First-principles data

## Ta$_2$S$_5$ in Cmmm, orthorhombic
r2SCAN results
density of states N(E) averaged over approximately E$_F$ ± 0.2 eV: 0.502 states/eV per atom

## ScLa$_2$Te in R-3m, rhombohedral
PBEsol+SOC results
density of states N(E) averaged over approximately E$_F$ ± 0.2 eV: 1.456 states/eV per atom